Simulation summary

Compound & System & Method & Remark & Overall activation barrier including product desorption (maximum energy increase from any state to a subsequent one) [eV] \\
\hline
bare AlN(10$\bar{1}$0) surface & etch step *NH2 + *NH → *N + NH3(g) (NH3 forming from NH2 and a neighbouring NH; once the site has reacted with 3 HF), surface unit cell of 0.93 nm² & RPBE//r2SCAN+rVV10 & not checked against measurements; a better way to the gas may need less; the initial surface may have a lower form & 3.71 \\